Simulation summary

1. Nb4Ru4Ir (space group I4/mmm): r²SCAN formation energy -0.29 eV atom⁻¹
2. Sc₄HfAg (space group #123): r²SCAN formation energy -0.02 eV atom⁻¹
3. C12H13Fe2NO6S2 (space group P-1): r2SCAN+rVV10 formation energy -0.37 eV atom⁻¹
4. Mn₃Co (space group #63): r²SCAN formation energy -0.11 eV atom⁻¹
5. CuAg₂Ga₈ (space group #71): r²SCAN formation energy 0.07 eV atom⁻¹
6. SrAgZn (space group #187): r²SCAN formation energy -0.27 eV atom⁻¹
7. Au₈SnSb₆ (space group #2): r²SCAN formation energy 0.03 eV atom⁻¹
8. Ba₄SrIn₂ (space group #166): r²SCAN formation energy -0.35 eV atom⁻¹